At the r2SCAN+rVV10 level, CuTa2S6 in C2/m shows a principal EFG component Vzz at the Cu site of 0.87 ×10²¹ V/m², a Cu quadrupolar asymmetry parameter ηQ of 0.78, a magnitude of the Cu quadrupole coupling constant of 4.62 MHz, a highest-frequency Cu NQR line of 2.53 MHz, a principal EFG component Vzz at the Ta site of -16.1 ×10²¹ V/m² and a Ta quadrupolar asymmetry parameter ηQ of 0.51.
According to r²SCAN, rhombohedral MgAg12Zn6 in R-3 has a principal EFG component Vzz at the Mg site of 0.00 ×10²¹ V/m², a principal EFG component Vzz at the Zn site of -0.89 ×10²¹ V/m², a Zn quadrupolar asymmetry parameter ηQ of 0.55, a magnitude of the Zn quadrupole coupling constant of 2.61 MHz and a highest-frequency Zn NQR line of 0.744 MHz.
According to r2SCAN+rVV10, CuPdTe4 in P2/m has a principal EFG component Vzz at the Cu site of -1.33 ×10²¹ V/m², a Cu quadrupolar asymmetry parameter ηQ of 0.49, a magnitude of the Cu quadrupole coupling constant of 7.05 MHz, a highest-frequency Cu NQR line of 3.67 MHz, a principal EFG component Vzz at the Pd site of 1.43 ×10²¹ V/m² and a Pd quadrupolar asymmetry parameter ηQ of 0.59.
According to r²SCAN, KBaPb4 in F-43m has a principal EFG component Vzz at the K site of 0.00 ×10²¹ V/m², a principal EFG component Vzz at the Ba site of 0.00 ×10²¹ V/m², a principal EFG component Vzz at the Pb site of 27.1 ×10²¹ V/m² and a Pb quadrupolar asymmetry parameter ηQ of 0.00.